When Al2 Ca2 Mn1 O13 Si3 (P2<sub>1</sub>/m) is calculated with r2SCAN+U, the cell volume per atom is 11.3 Å³/atom.